Simulation summary

1. r-TiAl₂: MS1 electronic density of states near the Fermi level (within about 0.4 eV) 0.421 states/eV per atom